Calculated properties

Crystal, Case, Theory, Remark, Shortest Si–Ni bond [Å], Maximum bond distance r_max(Si–Ni) [Å], Si–Si bond length [Å], Si–O bond length to the adsorbate [Å]
"clean NiSi(010) (Pnma setting, b the shortest axis)", "surface Si atom (bonded to 4 Ni and Si, and to O of the adsorbate; level with the adsorbate-free surface's top heavy atom) beside intact adsorbed EtOH, surface coverage 0.89 nm⁻²", r²SCAN+rVV10, "the thin slab distorts; the surface is metastable, as it has a lower form", 2.23, 2.41, 2.45, 1.85